DFT results

compound; symmetry; theory; remark; formation energy [eV/atom]; experiment
Li4CuNI2; Immm; r2SCAN+D3(BJ); doubtful: it includes the strain energy of another functional's geometry; -0.93; -
Bi2GeTe4; C2/m; r²SCAN; doubtful: it includes the strain energy of another functional's geometry; -0.13; Bi2GeTe4 (R-3m): formation enthalpy = -114 kJ/mol
InGa4PSb4; I-4; HSE06; -; -0.26; -
Ga3In2As4Sb; Cm; PBEsol; -; -0.21; -
Ti3WC2As2; P3m1; PBEsol; -; -0.81; -
Cd2HgZnS4; R3m; r²SCAN; -; -0.69; -
HfCu3S4; P-43m; r2SCAN-L; -; -0.70; -
SrH2PbO2Br2; Cm; RPA@r2SCAN; -; -1.71; -
TaMoCN; R3m; PBEsol+SOC; doubtful: it includes the strain energy of another functional's geometry; -0.54; -
Cs2RbCl3; P-3m1; PBEsol; -; -2.00; -
Y2PbSnO6; R-3; TM; doubtful: it includes the strain energy of another functional's geometry; -2.51; -
NiAs-type PtSn; -; r²SCAN; -; -0.61; formation enthalpy = -117 kJ/mol (NiAs type, 298 K)
Al3As2Sb; P3m1; WC; doubtful: it includes the strain energy of another functional's geometry; -0.32; -
CoAg2SnSe4; I-4; PBEsol; not the ground state; -0.14; -
Ba3Hf2O7; I4/mmm; SevenNet-0 (machine-learned potential); -; -3.29; -
Yb4AgPt3Sb4; P-43m; PBEsol; -; -0.89; -
SnSi6C; P3m1; LDA; -; 0.41; -
Sr2ScSbO6; C2/m; MACE-MPA-0 (machine-learned potential); -; -2.86; -
Sr2GaTaO6; I4/m; r2SCAN+rVV10; doubtful: it includes the strain energy of another functional's geometry; -3.15; -
Rb2AuBr; P4/mmm; r²SCAN; -; -1.18; -
ScWO4; Cmmm; RPA@r2SCAN; -; -2.77; -
Mg2Sc2Cu3; R-3m; PET-MAD-S 1.6 (machine-learned potential); -; -0.15; -
Rh3Al2In; P4/mmm; r2SCAN+D3(BJ); -; -0.96; -
TiNb3B4; Cm; r2SCAN+SOC; -; -0.88; -